Calculated properties

adsorbate-free W(110), band of the bend of CH bonded to two C and Ru (the 5th highest in wavenumber of 6 such; 2 modes per cell) at the reacting site after the step RuCp2 → Ru(C5H5)* + C5H5*, cell area 1.1 nm²
functional: rev-vdW-DF2
remark: not checked against measurements; the product may have lower forms
infrared intensity (per cell, field normal to the surface): 0.0 km/mol

Mn at the Σ3 (110) twist grain boundary in bcc Mo, 1.19 solute atoms per nm²
functional: r2SCAN
remark: this method missed its lab check
segregation energy from its most stable site in bulk Mo (negative if bound) (most stable site): -0.06 eV

ordered Ga0.125Al0.875N (Cm), point defect Pd(Ga), ordered alloy
functional: HSE06
remark: less sure for a partly filled d or f shell; the host's gap may be too narrow
transition level above valence band (-2/-3): 4.34 eV
transition level below conduction band (-2/-3): 0.89 eV

the reaction N2H4* → NH2NH* + H* on Ru(10-15) precovered with 1.2 dmbd per nm², 1.69 nm² cell, dmbd: 2,3-dimethylbutadiene
functional: r²SCAN+rVV10//rev-vdW-DF2
remark: the same calculation in rev-vdW-DF2 missed its lab check on clean surfaces' barriers; the clean surface's cell may differ in width
energy of the transition state less that on the clean surface, both relative to the gas: 0.12 eV

zinc blende indium(III) phosphide (F-43m), V(P)–Si(In), charge 0, Cs symmetry, local vibrational mode: the 3rd highest of 6
functional: r2SCAN
remark: may lie within the host's longitudinal optical band
share of the mode's kinetic energy (on a P 2.38 Å from the defect's Si): 0.27
share of the mode's kinetic energy (on the defect's Si): 0.21
share of the mode's kinetic energy (on a P 2.36 Å from the defect's Si, the higher in share of 2 such): 0.14
share of the mode's kinetic energy (on a P 2.36 Å from the defect's Si, the lower in share of 2 such): 0.13
angle of the motion from a ⟨110⟩ direction (for the defect's Si): 14 degrees

amorphous In-Ga oxide (In:Ga = 2:1), Ga atom (with a share of the trapped electrons; neighbours O at 1.88, 1.94 and 1.95 Å; nearest metal In at 2.73 Å; 1.62 Å from the defect) at an O vacancy holding one H (charge -1; as H on metal; the missing O was bonded to 2 In and 1 Ga; nearest metals Ga at 1.6 Å, In at 1.9 Å, In at 2.4 Å, In at 3.1 Å and Ga at 3.1 Å)
functional: r2SCAN
remark: not checked against measurements; a learned potential made the glass; metals trap two of the electrons, and in HSE06 such forms are almost never as stable as charge +1; without the cell's charged background, about 0.2 eV higher per unit of positive charge; with the core hole its sign may differ
initial-state Ga 1s binding-energy shift (relative to its element's mean in the defect-free film): 0.00 eV
initial-state Ga 1s binding-energy shift (relative to the same atom without the defect): -0.04 eV

gas-phase oxidative addition Mo(EtCp)2 + NH3 → MoH(EtCp)2(NH2)
functional: PW6B95-D3(BJ)//ωB97X-D3(BJ)
remark: the same calculation in ωB97M-V missed its lab check on transition metals' reaction enthalpies
reaction enthalpy at 298 K: -49.7 kJ/mol

monoclinic ZrO2 (P21/c), Se on O's site, charge +1, spin 1/2, on the O site with 3 Zr at a mean 2.09 Å, about C1 symmetry, nucleus: O with 3 Zr at 2.09 to 2.18 Å, 3.04 Å from the atom with the most spin
functional: PBEsol on HSE06 geometries
remark: this charge is never the stable one
isotropic ¹⁷O hyperfine coupling a: -5.19 MHz
axial ¹⁷O hyperfine coupling b (A∥ = a + 2b): -4.01 MHz
quadrupole coupling eQVzz/h of ¹⁷O: 1.29 MHz
net spin on the atom (in its Voronoi cell): 0.030 electrons

O dangling bond (backed by one Si) with added H near the interface of SiO2 on Si(110) (model 2), z = 3.6 Å into amorphous SiO2, with z = 0 at interface 2
functional: r2SCAN
remark: one site in one model; this method missed its lab check
O-H bond length (charge state 0): 0.963 Å
harmonic O-H stretch wavenumber (charge state 0): 3770 cm-1
anharmonic O-H stretch wavenumber (charge state 0): 3582 cm-1
harmonic O-D stretch wavenumber (charge state 0): 2744 cm-1
anharmonic O-D stretch wavenumber (charge state 0): 2645 cm-1

bare Ta(110), ordered monolayer of the amine C18H39N (R-NH2 → RNH2*, R = octadecyl), 4.35 molecules per nm², 1 per cell
functional: rev-vdW-DF2
number of gauche bonds in the tails: 0 per cell
mean number of bonds to the surface: 1 per molecule
bond length from the molecule's N to the surface's Ta: 2.35 Å

tetragonal strontium titanium oxide (I4/mcm), point defect Cr(Ti), net magnetization 2 μB (q = 0), 3 μB (q = -1)
functional: DD-r²SCAN
remark: depends on the cell's size; may include a distortion of the host itself
mass-weighted displacement ΔQ between the charge states (0/-1): 2.29 amu^½ Å
largest displacement of an atom between the charge states (0/-1): 0.14 Å

atomic H on the Si-terminated hexagonal MoSi2(10-11) surface, 1.4 H atoms/nm², most stable site
functional: rev-vdW-DF2
vibrational frequency of H in the fixed host (lowest of three modes): 544 cm⁻¹
vibrational frequency of H in the fixed host (middle of three modes): 921 cm⁻¹
vibrational frequency of H in the fixed host (highest of three modes): 1411 cm⁻¹

PtSSe (S-Pt-Se from the bottom) on ZrS2 bilayer sliding from AbC AcB to AbC BaC stacking, stacking written from the bottom layer up, anion sites capitalized, lattice mismatch fully accommodated by strain
functional: rev-vdW-DF2
remark: not checked against measurements
lattice constant: 3.643 Å
change in the electrostatic potential step (vacuum above minus below): -143.8 mV
switchable 2D polarization (half the magnitude of the change in the vertical dipole per area): 0.637 pC/m

gaseous Mo(CO)2(CNMe), name: dicarbonyl(methyl isocyanide)molybdenum
functional: G0W0@ωB97X-D3(BJ)//ωB97X-D3(BJ)
remark: not checked against measurements
binding energy of occupied level 13 (counted from the highest, with levels of like energy grouped): 29.1 eV
binding energy of occupied level 14 (counted from the highest, with levels of like energy grouped): 32.5 eV

adsorbed Al(C2H5)3 splitting into adsorbed Al(C2H5)2 and adsorbed C2H5 on the Al-terminated (100) facet of RuAl, precovered with 1.9 PF3 nm⁻², surface cell area 1.07 nm²
functional: r²SCAN+rVV10//rev-vdW-DF2
remark: the same calculation in rev-vdW-DF2 missed its lab check on clean surfaces' barriers; an adsorbed state may be short-lived; no saddle, and the path may rise further
energy of the proposed path's top above the adsorbed reactant: 0.70 eV

gas-phase ion-pair formation e⁻ + Ge(NH2)(dmamp) → Ge(dmamp)⁺ + NH2⁻ + e⁻, dmamp: 1-dimethylamino-2-methyl-2-propoxo
functional: r²SCAN-D4//ωB97X-D3(BJ)
remark: not checked against measurements
thermochemical threshold energy at 0 K: 8.03 eV